First-principles data

Ga₃AlPSb₃, film with its surfaces parallel to the (11-20) planes, about 8 Å thick (on the ordered crystal's own axes), with Bi for the outermost Sb by HISS → computed bandgap energy 1.47 eV
GaAlSbAs (Cm) by GW (G₀W₀@r²SCAN) → computed bandgap energy 1.14 eV
VTc (Pm-3m), (110) surface, 6.3 Å film by v2-sregTM → computed bandgap energy 0.00 eV
BaLaCuO₄ (Fmm2) by DFT-r2SCAN → computed bandgap energy 0.00 eV